NaKNiF4 (space group I4mm), -1.2% biaxial strain in the (001) plane; DFT-PBEsol; out-of-plane strain ε⊥ for the (001) orientation: 0.746 %
CuAu-ordered AlGaN₂ (space group No. 115), (001) biaxial strain, ε = +2%; DFT-PBEsol; out-of-plane strain ε⊥ for the (001) orientation: -2.311 %
rutile WO2 (space group P42/mnm), -3% biaxial strain in the (001) plane; DFT (LDA); out-of-plane strain ε⊥ for the (001) orientation: 2.574 %
iridium cobalt nickel silicide IrCoNiSi₆ (space group No. 107), (001) biaxial strain, ε = +1.5%; DFT-PBE; out-of-plane strain ε⊥ for the (001) orientation: -1.962 %
AuSn2 (space group I4/mmm), -3.6% biaxial strain in the (001) plane; DFT-PBEsol; out-of-plane strain ε⊥ for the (001) orientation: 4.813 %
CdMg4O5 (space group I-4m2), -2.4% biaxial strain in the (001) plane; DFT-PBEsol; out-of-plane strain ε⊥ for the (001) orientation: 3.551 %
barium lead tin oxide Ba₂PbSnO₆ (space group No. 123), (001) biaxial strain, ε = -3%; DFT-PBE; out-of-plane strain ε⊥ for the (001) orientation: 1.763 %
LiAlO2 (space group P41212), +0.5% biaxial strain in the (001) plane; DFT-PBEsol; out-of-plane strain ε⊥ for the (001) orientation: -0.408 %
barium copper thallium oxide Ba₂CuTlO₅ (space group No. 123), (001) biaxial strain, ε = +2%; DFT-PBE; out-of-plane strain ε⊥ for the (001) orientation: -1.990 %
tetragonal ZrO₂, (001) biaxial strain, ε = +2.4%; DFT-PBEsol; out-of-plane strain ε⊥ for the (001) orientation: -0.892 %
Mg-Ag compound Mg₃Ag₁₃ (space group No. 99), (001) biaxial strain, ε = -3%; DFT-PBEsol; out-of-plane strain ε⊥ for the (001) orientation: 4.143 %
Al4PSbAs2 (space group I-4), +2.4% biaxial strain in the (001) plane; DFT-PBEsol; out-of-plane strain ε⊥ for the (001) orientation: -2.541 %
Co2ZrSi2 (space group I4/mmm), +2% biaxial strain in the (001) plane; DFT-PBEsol; out-of-plane strain ε⊥ for the (001) orientation: -1.573 %
Cu2CoSiS4 (space group I-42m), +1.6% biaxial strain in the (001) plane; DFT (r2SCAN); out-of-plane strain ε⊥ for the (001) orientation: -1.874 %
Ti-Ag-Cu compound Ti₂AgCu (space group No. 99), (001) biaxial strain, ε = +0.75%; DFT-PBE; out-of-plane strain ε⊥ for the (001) orientation: -0.964 %
gallium aluminum arsenide GaAl₂As₃ (space group No. 119), (001) biaxial strain, ε = +1%; DFT-PBE; out-of-plane strain ε⊥ for the (001) orientation: -0.925 %